C on Si's site near the interface of SiO2 on the polar faces of 4H-SiC, 1.3 Å into the amorphous SiO2 from interface 2, the C face, (000-1), of 4H-SiC against SiO2, at a site bonded to 4 O / HSE (remark: one site in one model; includes a wider rearrangement of the stack; involves a charge that breaks a bond of the interface's own; this method missed its lab check) / effective correlation energy U (charge -1) -0.23 eV
TiSi2 [Cmcm], Au diffusion via vacancies, on the Si site, paired with a V_Si, axes a < c < b / r²SCAN / Bader charge of Au (at the transition state) -0.85 e / magnetic moment of Au (at the transition state) 0 μB / relaxation volume (at the transition state) 1.4 Å³ / shortest Au-Ti distance (at the transition state) 2.61 Å / shortest Au-Si distance (at the transition state) 2.70 Å
isolated Mo atom dissolved in compacted a-SiO2, charge +2 e, most stable site in each amorphous cell, cell-averaged / r²SCAN (remark: this method missed its lab check; the glass is a bond-switching model) / distance from Mo to its nearest atom 2.10 Å
tetragonal GeO2, C_O, charge state -1, 1 unpaired electron / r²SCAN / distance from C to Ge (the 3 nearest Ge) 1.89 Å / stretching force constant between C and Ge (the 3 nearest Ge) 17.6 eV/Å²
α-cristobalite SiO2 (101) with silanol number α_OH = 4.9 nm⁻² (single silanols), C atom (in C10H10O3Sc; bonded to H and 2 C; C-C 1.35 to 1.49 Å) of the adsorbed product of the step O-Sc(C5H5)2* + O3 → O-Sc(C5H5)(C5H5O3)* (earlier: ScCp3 binds at O-H and loses Cp as CpH), coverage 0.61 × 10¹⁴ cm⁻² / HSE06 ΔSCF on r²SCAN+rVV10 geometries (remark: its lab check passed, but had no case like this; the product may have lower forms) / core-level C 1s binding energy (from the vacuum level of the adsorbate-free surface, calibrated to one measured line) 289.15 eV
α-Al2O3 [R-3c], nearest-neighbor V_Al–Hf_Al pair, charge +2, spin 2, about C1 symmetry, nucleus: Al with 6 O at 1.82 to 1.95 Å, 1.95 Å from the atom with the most spin, mean of 2 alike / PBEsol on HSE06 geometries (remark: the ground state is unsure) / quadrupole coupling eQVzz/h of ²⁷Al -2.61 MHz / net spin on the atom (in its Voronoi cell) -0.007 electrons
ordered Hf0.5Zr0.5O2 [Pc], nearest-neighbor F_O–F_O pair, polar orthorhombic phase, Hf and Zr in alternate (001) planes, charge +1, spin 1/2, on the O site with 1 Hf and 2 Zr at a mean 2.11 Å and the O site with 2 Hf and 1 Zr at a mean 2.11 Å, about C1 symmetry, nucleus: F with 2 Zr at 2.18 to 2.30 Å, 1 Hf at 2.23 Å and 1 O at 2.47 Å, part of the defect, 2.18 Å from the atom with the most spin / r²SCAN on HSE06 geometries (remark: this charge is never the stable one; in a test radical the isotropic part was over 25% off the all-electron value) / isotropic ¹⁹F hyperfine coupling a 9.24 MHz / axial ¹⁹F hyperfine coupling b (A∥ = a + 2b) 11.1 MHz
CdF2(111), reaction CdBr* + F* → Cd vacancy + CdFBr(g) at a top Cd atom (originally bonded to 7 F), in-plane supercell area: 1.50 nm2 / RPBE//r²SCAN+rVV10 (remark: not checked against measurements) / desorption energy of the etch product 2.12 eV